Al₂CuRh₄Mn [#123]
functional: DFT (r2SCAN)
formation energy: -0.72 eV atom⁻¹